compound, symmetry, functional, remark, energy of mixing from SrSe2 and SrTe2 in the C2/c structure [meV/atom]
Se1 Sr2 Te3, P1, MACE-MPA-0 (machine-learned potential), doubtful, 11.71
SrTeSe, Cc, r2SCAN, -, 20.24